Sr2Au3 (Cmcm) by DFT-r2SCAN => density of states within about 0.4 eV of the Fermi level 0.399 states/eV per atom
Ti3AlC (C2/m) by r²SCAN+D3(BJ)+SOC => density of states within about 0.4 eV of the Fermi level 0.632 states/eV per atom
ordered Sn0.125Ge0.875 (C2/m), neutral Ge monovacancy (VGe) (site 2 of 5), supercell size: 32 atoms by DFT-r2SCAN => density of states within about 0.4 eV of the Fermi level 0.166 states/eV per atom
HfTi2B4 (Immm), Nb substituting for Ti (NbTi), 1/10 substitution by rVV10 => density of states within about 0.4 eV of the Fermi level 0.334 states/eV per atom
Hf5Si3 (P63/mcm), Ru substituting for Si (RuSi), 1/12 substitution by WC => density of states within about 0.4 eV of the Fermi level 0.573 states/eV per atom
La3Ru2Zn9 (C2/m), Sr substituting for La (SrLa) (17-fold site), 1/6 substitution by DFT-PBEsol => density of states within about 0.4 eV of the Fermi level 0.631 states/eV per atom
MoRh2Cu (I4/mmm) by r²SCAN-L => density of states within about 0.4 eV of the Fermi level 0.631 states/eV per atom
MoRu3Al2 (P4/mmm) by DFT-HSE06 => density of states within about 0.4 eV of the Fermi level 0.360 states/eV per atom